Computed values

BaPbZr2O6 in Pmm2
functional: PBEsol
electron effective mass: 0.68 mₑ

TiNbAlC in No. 164
functional: PBEsol
E_f: -0.7 eV atom⁻¹

NbW2Mo in No. 6, +0.75% uniaxial strain parallel to [100]
functional: r2SCAN
maximum distance from Mo to its first-shell neighbors: 2.788 Å
mean transverse strain ε_trans: -0.260 %

TaPbS2 in No. 194
functional: PET-OMAD-S (machine-learned potential)
volume per atom: 21 Å^3/atom